- Co4Pd3 (space group No. 156), substitutional Cd on the Pd site (site 1 of 6), 16.7% Cd substitution: PBEsol density of states within about 0.4 eV of the Fermi level 1.023 states/eV per atom, spin polarisation near the Fermi level -63.56 %, net spin moment of the cell 15.66 μB, largest spin moment on one atom 1.991 μB
- In4NAs2Sb (space group No. 160): BEEF-vdW density of states within about 0.4 eV of the Fermi level 0.129 states/eV per atom
- hexagonal URe2: HSE06 density of states within about 0.4 eV of the Fermi level 1.151 states/eV per atom
- Ba2IrAu (space group No. 160): r2SCAN density of states within about 0.4 eV of the Fermi level 0.701 states/eV per atom
- Sr2MgPd4Sb3 (space group No. 115), substitutional Bi on the Sb site (5-fold site), 16.7% Bi substitution: r2SCAN density of states within about 0.4 eV of the Fermi level 0.409 states/eV per atom
- Y6SiS5 (space group No. 12): r2SCAN+D3(BJ)-ATM density of states within about 0.4 eV of the Fermi level 0.359 states/eV per atom
- alpha-NbPd3, substitutional Pt on the Pd site (site 1 of 2), 1-in-27 replacement: HSE06 density of states within about 0.4 eV of the Fermi level 0.355 states/eV per atom
- Ti4NiCu3 (space group No. 25): PBEsol density of states within about 0.4 eV of the Fermi level 0.652 states/eV per atom
- cubic NbC, substitutional P on the C site, 1-in-16 replacement: PBEsol+SOC density of states within about 0.4 eV of the Fermi level 0.346 states/eV per atom
- LaYAsSb (space group No. 160), neutral As-on-Sb antisite defect, cell size N_atoms = 28: r2SCAN density of states within about 0.4 eV of the Fermi level 0.110 states/eV per atom
- PtSeTe (space group C2/m), neutral Se vacancy (site 1 of 2), 36-atom cell: rVV10 density of states within about 0.4 eV of the Fermi level 0.344 states/eV per atom
- Pt5Se8Te2 (space group No. 164), neutral Pt vacancy (site 2 of 3), cell size N_atoms = 45: HSE06+D3(BJ) density of states within about 0.4 eV of the Fermi level 0.176 states/eV per atom
- Y6Rh2Al5InGe4 (space group Amm2): r2SCAN density of states within about 0.4 eV of the Fermi level 0.292 states/eV per atom, energy of mixing from Y3RhAl3Ge2 and Y3RhIn3Ge2 in the P-62m structure 1.617 meV/atom
- TiAgZnIn (space group No. 99), substitutional Sn on the In site, 1-in-8 replacement: PBEsol density of states within about 0.4 eV of the Fermi level 0.563 states/eV per atom
- delta-Pd2Al3 (space group P-3m1), Rh substituting for Al (6-fold site), 1 in 27: HISS density of states within about 0.4 eV of the Fermi level 0.248 states/eV per atom
- MoB3 (space group No. 166), substitutional C on the B site, 1-in-24 replacement: TM density of states within about 0.4 eV of the Fermi level 0.167 states/eV per atom